We ran r²SCAN on C4 Nb3 Si2 Ti3 [P3m1] and found that its ab-plane electron-phonon resistivity at 300 K is 20.77 μΩ cm, its phonon-limited resistivity along the c axis at 300 K is 50.69 μΩ cm, its total EPC strength λ is 0.432 and its electronic MFP λ$_{e}$ (T = 300 K) is 7.104 nm.

We ran GGA-PBEsol on Ca1 Cd1 O1 S1 [P6$_{3}$mc] (constrained to the CaCdOSe lattice) (remark: without LO-TO splitting) and found that its highest optical phonon frequency at Γ is 504 cm-1.